With evGW0@PBEsol, we obtain for gamma-germanium nitride in Fd-3m, cubic (-1% strain applied along the [001] axis) a computed min. direct gap of 3.239 eV.
With r2SCAN+D3(BJ), we obtain for In2Sc3P4N in Cm, monoclinic a cell volume per atom of 18 Å³/atom.
Calculations on InAlPSb in Pmm2 (at 1 GPa) with TASK yield a computed min. direct gap of 1.232 eV.
With DFT-LDA, we obtain for Hf3Pt2 in P-3m1, trigonal a computed band gap of 0.0 eV.
Calculations on Ca2MgPAs in Cmc21 (+1.6% biaxial strain in the (010) plane) with GGA-PBEsol yield a min. optical phonon freq. at Γ (imag. as negative) of 92.34 1/cm, an average high-frequency dielectric constant of 8.755 and a directionally averaged long-wavelength refractive index of 2.959.
Calculations on Eu2CdBi2 in Cmc21 with HSE (remark: doubtful: it relaxed to a cell whose proportions differ from the given one's by over 8%) yield a maximum spin magnetic moment on a single atom of 7.002 μB.
Calculations on AuBe5-type ZrNi5 in F-43m with r²SCAN (remark: doubtful: the cells may be in different spin or electronic states, so their differences needn't come from the stated change) yield a density of electronic states g(E) within roughly 0.2 eV on either side of the Fermi level of 0.755 states/eV per atom.
Calculations on YMgAl in Imma, orthorhombic (at the lattice parameters of CaMgAl) with GGA-PBEsol yield an electron-phonon coupling constant λ of 0.460 and a conduction-electron mean free path at 300 K of 3.963 nm.